DFT results

When Hf2Au2In (P42/mnm) is calculated with PET-OMat-S (machine-learned potential) (remark: without LO-TO splitting), the highest zone-center phonon is 168 cm-1.

When HfZrAsP (#187) is calculated with PET-OMat-S (machine-learned potential) (remark: without LO-TO splitting), the highest zone-center phonon is 374 cm-1.

When YScPd2 (P4/mmm) is calculated with PBEsol (remark: without LO-TO splitting), the highest zone-center phonon is 235 cm-1.

When MgAu8Al2 (#12) is calculated with PET-OMAD-S (machine-learned potential) (remark: without LO-TO splitting), the highest zone-center phonon is 269 cm-1.

We ran MEAM (force field) on TiNi3Al4 (#139) (remark: doubtful: it relaxed to a cell whose proportions differ from the given one's by over 8%; without LO-TO splitting) and found that its highest zone-center phonon is 440 cm-1.

When MgSeO4 (#82) is calculated with LDA (remark: without LO-TO splitting), the highest zone-center phonon is 904 cm-1.

When RhCo2 (P4/nmm) is calculated with SevenNet-l3i5 (machine-learned potential) (remark: without LO-TO splitting), the highest zone-center phonon is 278 cm-1.

We ran PBEsol on TiTaSb (I4/mmm) (remark: without LO-TO splitting) and found that its highest zone-center phonon is 249 cm-1.

When Sr3Ga4 (#71) is calculated with PBEsol (remark: without LO-TO splitting), the highest zone-center phonon is 205 cm-1.

When YNiAl4Ge2 (#166) is calculated with PBEsol (remark: without LO-TO splitting), the highest zone-center phonon is 337 cm-1.

When LuCoH3 (#63) is calculated with PBEsol (remark: without LO-TO splitting), the highest zone-center phonon is 1687 cm-1.

We ran MEAM (force field) on MnCo8 (I4/mmm) (remark: without LO-TO splitting) and found that its highest zone-center phonon is 245 cm-1.

We ran SevenNet-l3i5 (machine-learned potential) on Ge3Si6C (R3m) (remark: without LO-TO splitting) and found that its highest zone-center phonon is 685 cm-1.

When MgMoO4 (#15) is calculated with PET-MAD-S 1.6+D3(BJ) (machine-learned potential) (remark: without LO-TO splitting), the highest zone-center phonon is 913 cm-1.

When SrAgTaS4 (#11) is calculated with SevenNet-0 (machine-learned potential) (remark: doubtful: it relaxed to a cell whose proportions differ from the given one's by over 8%; without LO-TO splitting), the highest zone-center phonon is 434 cm-1.

When Rh2Zn4GeSi (#187) is calculated with PET-OMat-S (machine-learned potential) (remark: without LO-TO splitting), the highest zone-center phonon is 330 cm-1.

We ran Stillinger-Weber (force field) on Hg2Zn3Se3Te2 (#8) (remark: without LO-TO splitting) and found that its highest zone-center phonon is 310 cm-1.

When MnFe2Ni2 (#123) is calculated with MEAM (force field) (remark: doubtful: it relaxed to a cell whose proportions differ from the given one's by over 8%; without LO-TO splitting), the highest zone-center phonon is 266 cm-1.

We ran PBEsol on KLi2SbSe4 (#121) (remark: without LO-TO splitting) and found that its highest zone-center phonon is 312 cm-1.

We ran Stillinger-Weber (force field) on Hg4ZnSe2Te3 (#44) (remark: without LO-TO splitting) and found that its highest zone-center phonon is 288 cm-1.

We ran PET-OMat-S (machine-learned potential) on Fe2Co2Pd (#139) (remark: without LO-TO splitting) and found that its highest zone-center phonon is 270 cm-1.

When YRhSb (#216) is calculated with PET-OMat-S (machine-learned potential) (remark: without LO-TO splitting), the highest zone-center phonon is 167 cm-1.

We ran PBEsol on Co2PtSi2 (P4/mbm) (remark: without LO-TO splitting) and found that its highest zone-center phonon is 422 cm-1.

We ran PBEsol on Ti2VMoC4 (#160) (remark: without LO-TO splitting) and found that its highest zone-center phonon is 727 cm-1.